Simulation summary

formula  space group  system  functional  result  observed
tetragonal lanthanum strontium aluminate  I4mm  conduction electrons  HSE06 with spin–orbit coupling  Seebeck coefficient at 300 K (doping 1e+18 per cm³) -427 μV/K; Seebeck coefficient at 300 K (doping 1e+19 per cm³) -234 μV/K; Seebeck coefficient at 300 K (doping 1e+20 per cm³) -81 μV/K  -
Cs2CoSiO4  Cmc21  -  r²SCAN+U  mean phonon frequency (Cs) 68 cm-1; mean phonon frequency (Co) 208 cm-1; mean phonon frequency (Si) 567 cm-1; mean phonon frequency (O) 434 cm-1  -
monoclinic Sc2Se2S  C2/m  -  DFT-r2SCAN  mean linear thermal expansion (1000 K) 13.2 ppm/K; mean linear thermal expansion (1300 K) 13.2 ppm/K  -
hexagonal PbNbS2  P63/mmc  -  DFT-r2SCAN  volume 22.1 Å³/atom  -
monoclinic AgBiO2  P21/m  conduction electrons  HSE06 with spin–orbit coupling  Seebeck coefficient at 300 K (doping 1e+18 per cm³) -403 μV/K; Seebeck coefficient at 300 K (doping 1e+19 per cm³) -212 μV/K; Seebeck coefficient at 300 K (doping 1e+20 per cm³) -68 μV/K  -
CuGaSe2  P3m1  at 300 K  DFT-r2SCAN  cubic forces at classical thermal displacements percent of harmonic 23; four phonon percent of heat carrying phonons scattering 15; tunnelling percent of conductivity 1  -
tetragonal SnRuSbO6  P42nm  at a temperature of 600 K  DFT-r2SCAN  lattice thermal conductivity 14 W/(m K); isotopically pure lattice thermal conductivity 14 W/(m K); lattice thermal conductivity in 100 nm grains 9.4 W/(m K); lattice thermal diffusivity 4.3 mm²/s; isochoric heat capacity 3.28 MJ/(m³ K); heat capacity weighted anharmonic linewidth percent of frequency 1.7  -
GaAl7N8  Cm  -  DFT-r2SCAN  highest phonon frequency 904 cm-1; highest longitudinal phonon frequency at gamma 904 cm-1; mean phonon frequency 518 cm-1; Debye temperature of the mean phonon frequency 993 K; widest phonon gap 22 cm-1; zero point energy 96.2 meV/atom  -
hexagonal RbSc(SeO3)2  P63mc  -  DFT-r2SCAN  hole Frohlich coupling 7.19; mean longitudinal polar phonon 52 meV  -
α-lead tin tetrafluoride  P4/nmm  -  r²SCAN+rVV10  computed least direct gap with spin-orbit coupling 3.47 eV  PbSnF4 (fluorite, Fm-3m): band gap = 3.5 eV (quenched to room temperature)
hexagonal cadmium monosulfide  P63mc  p-type carriers  r²SCAN with spin–orbit coupling  Seebeck coefficient at 900 K (doping 1e+18 per cm³) 737 μV/K; Seebeck coefficient at 900 K (doping 1e+19 per cm³) 539 μV/K; Seebeck coefficient at 900 K (doping 1e+20 per cm³) 343 μV/K; Seebeck coefficient at 900 K (doping 1e+21 per cm³) 163 μV/K  -
orthorhombic germanium(II) fluoride  P212121  -  r²SCAN+rVV10  highest phonon frequency 595 cm-1; highest longitudinal phonon frequency at gamma 595 cm-1; mean phonon frequency 216 cm-1; Debye temperature of the mean phonon frequency 415 K; widest phonon gap 60 cm-1; zero point energy 40.2 meV/atom  -
MgS2O7  P-1  electrons  HSE06 with spin–orbit coupling  Seebeck coefficient at 300 K (doping 1e+18 per cm³) -427 μV/K; Seebeck coefficient at 300 K (doping 1e+19 per cm³) -235 μV/K; Seebeck coefficient at 300 K (doping 1e+20 per cm³) -80 μV/K  -
BaMo3(BO3)4  C2  -  r²SCAN+U  isochoric specific heat at 298 K 0.483 J/(g K)  -
orthorhombic barium disilicate  Pnma  -  DFT-r2SCAN  rms displacement along one axis at 0 K (Ba) 0.038 Å; rms displacement along one axis at 0 K (Si) 0.043 Å; rms displacement along one axis at 0 K (O) 0.061 Å  -
tetragonal Zn2SnSiP4  I-4  -  DFT-r2SCAN  static dielectric constant 12.1  -